DFT results

ZnAlAsTe in R3m by r2SCAN+rVV10 => bulk modulus K 64 GPa
Nd2Ti2O7 in P2_1 by r²SCAN => G 79 GPa, Young's modulus 202 GPa
CsCo2As2 in Amm2 by r2SCAN+DMFT at 600 K with no U on the anions and a fixed double counting, paramagnetic, from the conductivity under 0.5 eV => effective plasma frequency ωp from the DMFT optical spectral weight below 0.5 eV 2.85 eV
HgSnS in P2_1/m by Boltzmann transport at a constant relaxation time (r2SCAN's bands fitted to HSE06's, with spin-orbit coupling) => p-type Seebeck coefficient S (CRTA, p = 10²⁰ cm⁻³, T = 600 K) 87 μV/K, peak σS² along the most favorable axis relative to σS² along the least favorable axis at equal n-type doping (600 K) 3.6, complexity factor Nv*K* at an electron doping level of 10²⁰ cm⁻³ and T = 600 K 3.4, complexity factor Nv*K* at a hole doping level of 10²⁰ cm⁻³ and T = 600 K 7.4